{"compound": "magnesium cadmium zinc oxide (MgCd2ZnO4)", "space_group": "No. 8", "method": "MACE-MPA-0+D3(BJ) (machine-learned potential)", "lowest optical-branch frequency at the BZ center (negative for an imaginary mode) [1/cm]": 62.29}